With r2SCAN, we obtain for an O atom (bonded to 2 In and 2 Zn; 3.13 Å from the defect) at an O vacancy holding one H (charge -1; as H on metal; the missing O was bonded to 2 In, 1 Ga and 1 Zn; nearest metals Zn at 1.7 Å, Ga at 1.7 Å, In at 2.0 Å, In at 2.3 Å and Zn at 3.2 Å) in InGaZnO4 (amorphous, quench rate = 3 K/ps) (remark: not checked against measurements; a learned potential made the glass; it may ionize in a larger cell; metals trap two of the electrons, and in HSE06 such forms are almost never as stable as charge +1; without the cell's charged background, about 0.2 eV higher per unit of positive charge; with the core hole its sign may differ) an O 1s BE shift (initial state only) vs. mean O BE of the defect-free film of -0.72 eV and an initial-state O 1s core-level binding energy shift relative to the same atom in the defect-free structure of -0.14 eV.